Simulation summary

Formula	Case	Functional	Remark	Transition level above valence band of amorphous In3GaZn2O8 (+1/-1) [eV]	Transition level below conduction band of amorphous In3GaZn2O8 (+1/-1) [eV]	Transition level above valence band of amorphous HfO2 (+1/-1) [eV]	Transition level below conduction band of amorphous HfO2 (+1/-1) [eV]
In on Hf's site near the interface of amorphous HfO2 on amorphous In3GaZn2O8	2.1 Å into the amorphous HfO2 from interface 2, at a site bonded to 7 O	HSE06	one site in one model; involves a charge at which the stack's own anions bond to each other; this method missed its lab check	1.22	1.04	1.16	4.39